At the GGA-PBEsol level, PbSbSe2I [C2/m, monoclinic] shows an average electron effective mass of 0.23 m₀.